Formula  Symmetry  System  Method  Remark  Result
the gas-phase dissociative ionization e⁻ + VCl3(NHMe) → VCl2(NHMe)⁺ + Cl + 2 e⁻  -  -  B2GP-PLYP-D3(BJ)//ωB97X-D3(BJ)  not checked against measurements; the double hybrid and the other functionals disagree; spin-contaminated  thermochemical threshold energy at 0 K 10.88 eV
zinc(II) oxide (ZnO)  -  N substitutional on O next to a Cu substitutional on Zn, charge +2, spin 1, about Cs symmetry, nucleus: N with 1 O at 1.36 Å, 1 Cu at 1.87 Å and 1 Zn at 2.13 Å, part of the defect and with the most spin  PBEsol on HSE06 geometries  -  isotropic ¹⁴N hyperfine coupling a 23.0 MHz; axial ¹⁴N hyperfine coupling b (A∥ = a + 2b) 13.3 MHz; quadrupole coupling eQVzz/h of ¹⁴N 3.75 MHz; net spin on the atom (in its Voronoi cell) 0.918 electrons
amorphous HfO2 with 6.7 OH per nm²  -  MoO2Cl2 adsorbed on a full inhibitor layer of aniline (bound by aniline + OH* → C6H6N* + H2O; 4.2 per nm²), less one molecule per cell,, 1.19 nm² cell, gas at 10 Pa  transition-state theory on optB88-vdW//r2SCAN+rVV10  not checked against measurements; one patch of a glass that a learned potential made; the adsorbed precursor has a lower state, perhaps behind a barrier; with estimated vibrations  log10 of the equilibrium fractional coverage by the intact molecule, ignoring reactions (400 °C) -5.7
Au_6 on α-cristobalite SiO2(101) with 4.9 F/nm²  -  lowest flat-lying form  r2SCAN+rVV10  the flat form isn't level  shortest Au-Au distance within the cluster 2.58 Å; shortest distance to a surface F atom 2.91 Å; net Bader charge on the cluster 0.09 e; net Hirshfeld spin moment on the cluster 0.0 μB; adhesion energy against the free cluster frozen in this shape (positive if bound) 0.89 eV
neutral Se atom interacting with a neutral Ru atom in vacuum  -  lowest electronic state found, classical scattering by the repulsive part of the potential, Se striking Ru at rest, by laboratory energy  scalar-relativistic r2SCAN  not checked against measurements  nuclear stopping cross section (at 178 eV) 390 eV Å²; nuclear stopping cross section (at 534 eV) 760 eV Å²; nuclear stopping cross section (at 1781 eV) 1370 eV Å²; nuclear stopping cross section (at 5344 eV) 2180 eV Å²
hexagonal MoS2 (2H, P63/mmc) with 6.25% Br occupancy of the S site (2.3×10²¹ Br atoms/cm³)  -  bulk layered crystal, periodic array of neutral dopants, at the undoped r2SCAN+rVV10 lattice, no spin-orbit coupling  HSE06 on r2SCAN+rVV10 geometries  not checked against measurements  calculated mean energy of the majority-spin impurity band in the gap (above the valence band edge) 1.08 eV; calculated bottom of the majority-spin impurity band in the gap (above the valence band edge) 0.57 eV; calculated top of the majority-spin impurity band in the gap (above the valence band edge) 1.76 eV; filling of the majority-spin impurity band in the gap 89 %; share on Br of the majority-spin impurity band in the gap 10 %; share on Br's neighbors of the majority-spin impurity band in the gap 73 %
amorphous In-Ga-Zn-O (In:Ga:Zn = 2:1:1)  -  O atom (bonded to 2 In and 2 Zn; 3.80 Å from the defect) at an O vacancy (charge +2; the missing O was bonded to 2 Ga and 1 Zn; nearest metals Zn at 2.0 Å, Ga at 2.2 Å, Ga at 2.3 Å, Ga at 2.5 Å and Ga at 3.3 Å)  DFT (r2SCAN)  such values missed their lab check; a learned potential made the glass  quadrupole coupling C_Q of ¹⁷O -0.86 MHz; field-gradient asymmetry η 0.68
silicon (Si)  -  Ga–vacancy pair, net spin 1 μB at charge 0 and 2 μB at charge -1  hybrid DFT (HSE06)  the spin is unsure; such barriers missed their lab check, and real ones can be far lower  classical capture barrier from the configuration-coordinate curves (electron capture at charge 0) 0.07 eV; Marcus capture barrier (electron capture at charge 0) 0.12 eV; Marcus capture barrier (hole capture at charge -1) 0.28 eV
neutral Sc atom interacting with a neutral Sb atom in vacuum  -  lowest electronic state found, relative to the separate atoms  scalar-relativistic r2SCAN  not checked against measurements  interaction energy (0.6 Å apart) 1038.3 eV; interaction energy (0.7 Å apart) 607.6 eV; interaction energy (0.8 Å apart) 379.5 eV; interaction energy (0.9 Å apart) 249.4 eV; interaction energy (1 Å apart) 168.2 eV; interaction energy (1.1 Å apart) 114.2 eV
reaction CH2CHC(C)O* + O* → CHCHC(C)O* + OH* on the Mo(321) surface  -  -  r2SCAN+rVV10//rev-vdW-DF2  not checked against measurements  reaction energy (each species adsorbed separately) 0.23 eV
MoSi2  I4/mmm  C11b structure, in shear on (011) along [100], other stresses relaxed  DFT (r2SCAN)  past the first instability in r2SCAN  lowest phonon frequency (over a small supercell's wavevectors without the translations, negative if imaginary, at 17.5% shear strain) -1.70 THz
*CH3C(CH2)NH2 → *CH3C(CH2)NH + *H over Cu(111)  -  -  harmonic transition-state theory on optB88-vdW//rev-vdW-DF2  the same calculation in rev-vdW-DF2 missed its lab check on barriers  log10 of the forward rate constant in s⁻¹ (200 °C) 1.3; log10 of the forward rate constant in s⁻¹ (300 °C) 3.3; log10 of the forward rate constant in s⁻¹ (400 °C) 4.7; log10 of the backward rate constant in s⁻¹ (300 °C, per site at unit coverages) 5.7; log10 of the reaction probability per collision from the gas (300 °C) -5.8
the gas-phase dissociative ionization e⁻ + Rh(C5Me5)(cod) → Rh(cod)⁺ + C5Me5 + 2 e⁻  -  cod: 1,5-cyclooctadiene  r2SCAN-D4//ωB97X-D3(BJ)  not checked against measurements  thermochemical threshold energy at 0 K 9.72 eV
perovskite modification of LaAlO3  -  (110) film at -2% biaxial strain, space group Imma, pseudocubic axes a ≤ b, single domain at 0 K and fixed strain  DFT (LDA)  not checked against measurements  lowest principal static permittivity 21.2; middle principal static permittivity 22.6; highest principal static permittivity 23.2
bare Pt(111) surface  -  reaction HfCpCl3 → Hf(C5H5)Cl2* + Cl* (HfCpCl3 = trichloro(cyclopentadienyl)hafnium), 1.07 nm² cell  r2SCAN+rVV10  its electronic state is in doubt  Bader charge of the reacting Hf atom at the transition state 2.20 e; Bader charge of the reacting Cl atom at the transition state -0.45 e
InGaZnO4 quenched into the amorphous state at 270 K ps⁻¹  -  O atom (neighbours Zn at 1.88 Å (which has 4 O), In at 2.15 Å (5 O), In at 2.21 Å (6 O), In at 2.49 Å (6 O)), defect-free, quenched sample 4  DFT (r2SCAN)  not checked against measurements; a learned potential made the glass  initial-state O 1s binding-energy shift (relative to its element's mean in the defect-free film) -0.29 eV
gas-phase dissociative ionization e⁻ + GeCl3(OSiMe3) → GeCl3⁺ + OSiMe3 + 2 e⁻  -  -  ωB97M-V//ωB97X-D3(BJ)  not checked against measurements  thermochemical threshold energy at 0 K 12.88 eV
amorphous Si2N2O functionalized with NH2 at 1.7/nm², OH at 3.4/nm² and NH at 3.4/nm²  -  tricarbonyl(trimethylenemethane)ruthenium adsorbed on a full inhibitor layer of (dimethylamino)trimethylsilane (bound by SiMe3(NMe2) + H* → SiC3H9* + C2H7N; 2.5 per nm²), 1.18 nm² cell, gas at 10 Pa  transition-state theory on ωB97M-V//r2SCAN+rVV10  not checked against measurements; one patch of a glass that a learned potential made; the slab has a lower form; with estimated vibrations  log10 of the equilibrium fractional coverage by the intact molecule, ignoring reactions (250 °C) -9.1
Sn on Ti's site in amorphous Ti42C17N41  -  mean over sites  PBEsol on r2SCAN geometries  not checked against measurements; a learned potential made the glass; some hops end in hardly any well; sites were chosen for an easy hop of the host's atom  barrier to hop into a neighbouring Ti vacancy 0.69 eV
reaction [InF(H2O)5]²⁺ ⇌ [InF(OH)(H2O)4]⁺ + H⁺ in aqueous solution  -  -  r2SCAN-D4/SMD//B3LYP-D4 with 12 explicit outer waters  the same calculation in ωB97M-V/SMD missed its lab check; the method's mean absolute error on like measurements is 2.6 log units  pKa at 25 °C 2.4
zircon-type hafnium orthosilicate  -  Ti substitutional on Hf  DFT (r2SCAN)  the spin is unsure  unpaired electrons (charge 0) 0.0; unpaired electrons (charge -1) 1; unpaired electrons (charge -2) 2; local moment on the Ti atom (charge -1, in its PAW sphere) 0.92 μB; local moment on the Ti atom (charge -2, in its PAW sphere) 1.67 μB
gas-phase reaction HfCp2Cl2 + cyclo[NHSiH2NHSiH2] → Hf(cyclo[NSiH2NHSiH2])CpCl2 + CpH  -  second reactant: a molecular model of a silazane ring of two Si; surface modeled: silicon nitride  r2SCAN-D4//ωB97X-D3(BJ)  not checked against measurements; a structure keeps a stray imaginary mode  reaction enthalpy at 298 K 34.7 kJ/mol
Al(CH3)2 + TaBr5 → Al(CH3)2Br + TaBr4 reaction with all species adsorbed on Al-terminated Al3Ta(110)  -  -  optB88-vdW//rev-vdW-DF2  the same calculation in rev-vdW-DF2 missed its lab check; a lower minimum lies just before the saddle; the top lies below the separated reactants or products  activation barrier from the separately adsorbed reactants -0.13 eV
Ge(001) 2×1 surface without co-adsorbates  -  reaction H* + Cl* → HCl(g) (recombinative desorption) at neighbouring atoms of two dimers in one row (Ge-H and Sn-Cl), 2.56 nm² cell  r2SCAN+rVV10  -  zero-point correction to the reaction energy (to the separated products) -0.05 eV
bare Ru(0001) surface  -  reaction HfCp(NMe2)3 → C11H22HfN3* + H* (by C-H scission; HfCp(NMe2)3 = (cyclopentadienyl)tris(dimethylamido)hafnium) at a full inhibitor layer of 1,3-dimethylimidazol-2-ylidene (bound by IMe → C5H7N2* + ½ H2; 3.8 per nm²), 1.57 nm² cell  rev-vdW-DF2//r2SCAN+rVV10  not checked against measurements; from a constrained structure, not a true saddle  transition-state energy (relative to the separated reactants) 3.36 eV; activation barrier (from the adsorbed state) 3.95 eV; shift of the transition-state energy by the inhibitor (inhibited less uninhibited surface, each at its best site) 5.69 eV
CH3F adsorbed on Si-terminated NiSi2(111)  -  -  detailed balance with unit sticking on r2SCAN+rVV10//rev-vdW-DF2  the same calculation in rev-vdW-DF2 missed its lab check on binding energies  log10 of the desorption rate constant in s⁻¹ (200 °C) 12.3; log10 of the desorption rate constant in s⁻¹ (300 °C) 12.5; log10 of the desorption rate constant in s⁻¹ (400 °C) 12.5
amorphous Si3N4 with 4.3 NH2 and 4.3 NH per nm²  -  reaction N-H* + Si(nPr)(OMe)3 → N-Si(nPr)(OMe)2* + MeOH (Si(nPr)(OMe)3 = trimethoxy(propyl)silane), 1.16 nm² cell, gas at 10 Pa  transition-state theory on rev-vdW-DF2//r2SCAN+rVV10  this method missed its lab check on sticking probabilities; its edge-sharing tetrahedra may be unusually reactive; one patch of a glass that a learned potential made; the slab has a lower form  log10 of the net rate per site in s⁻¹, ignoring competing reactions (150 °C) -10.6; log10 of the net rate per site in s⁻¹, ignoring competing reactions (250 °C) -9.5; log10 of the net rate per site in s⁻¹, ignoring competing reactions (350 °C) -8.7; log10 of the net rate per site in s⁻¹, ignoring competing reactions (450 °C) -8.1
wurtzite Al0.67Sc0.33N doped with Hf (12.5% of cation sites), charge-compensated by cation vacancies (4.17% of cation sites)  -  stress-free, one quasi-random Al24Sc16Hf6N48 cell  hybrid DFT (HSE06)  -  static permittivity perpendicular to c (at fixed strain) 9.91; static permittivity along c (at fixed strain) 19.07
(0001) surface of fluorinated α-Al2O3, 10.2 F atoms/nm²  -  top Al atom (originally bonded to 3 F and 3 O) carrying 1 NMe2 (the surface has 1 F fewer), in a rebuilt form of the surface, 1.37 nm² cell  r2SCAN+rVV10  the starting site has a lower form; the surface has many rebuilt forms, and lower ones may exist  Bader charge of the Al atom 2.59 e; total Bader charge of the ligands -0.76 e; outward displacement of the Al atom -0.05 Å; length of the Al atom's shortest bond to the surface 1.76 Å; number of the Al atom's remaining bonds to the surface 5
bare TiN (100) substrate  -  surface Ti atom (bonded to 5 N, and to O of the adsorbate; 0.1 Å below the adsorbate-free surface's top heavy atom; one of 2 alike) beside the adsorbed product of the step Ru(dmbd)(CO)3 → Ru(dmbd)(CO)2* + CO* (dmbd = 2,3-dimethylbutadiene), coverage 0.86 per nm²  r2SCAN+rVV10  the product may have lower forms  shortest bond length Ti-N 2.06 Å; longest bond length Ti-N 2.12 Å; bond length Ti-O (to the adsorbate) 2.24 Å
amorphous In-Ga-Zn-O (In:Ga:Zn = 3:1:1)  -  O atom (bonded to 2 In and 1 Ga; 3.74 Å from the defect) at an O vacancy (charge 0; the missing O was bonded to 2 In and 1 Ga; nearest metals Ga at 1.6 Å, In at 1.9 Å, In at 2.6 Å, In at 3.5 Å and In at 3.7 Å)  LAK on r2SCAN geometries  such values missed their lab check; a learned potential made the glass; it may ionize in a larger cell  quadrupole coupling C_Q of ¹⁷O 5.03 MHz
amorphous In-Ga-Zn-O (In:Ga:Zn = 5:1:3)  -  O atom (of a hydroxyl; neighbours Zn at 1.96 Å (which has 4 O), In at 2.20 Å (6 O), In at 2.63 Å (6 O); H at 0.997 Å; 1.0 Å from the defect) at interstitial H (charge +1; as a hydroxyl; nearest metals Zn at 2.4 Å, In at 2.5 Å, In at 2.8 Å, In at 3.0 Å and In at 3.1 Å)  r2SCAN ΔSCF  a learned potential made the glass; without the cell's charged background, about 0.2 eV higher per unit of positive charge  core-level O 1s binding-energy shift (relative to its element's mean in the defect-free film) 0.95 eV